DFT results

According to LDA, the perovskite modification of NaNbO3 (stress-free, space group R3c, pseudocubic axes a ≤ b ≤ c) (remark: not checked against measurements; functionals give different space groups; the cell is polar, so this may be a frozen ferroelectric's response) has an ionic dipole moment per unit volume from formal charges of 35.2 μC/cm2.